Calculated properties

* Ag2ZnSiO4 [No. 82], (100) surface, 7.4 Å film: r2SCAN electron affinity 5.38 eV
* CdO (cadmium monoxide) [No. 194], (0001) surface, 11.8 Å film: PBEsol electron affinity 5.08 eV